{"formula": "NbW6", "sg": "Fmmm", "case": "-3% uniaxial strain along [100], other dimensions held", "xc": "PET-MAD-S 1.6 (machine-learned potential)", "strain energy E_s [meV per atom]": 17.74, "axial stress under uniaxial loading (tensile positive) [GPa]": -11.98}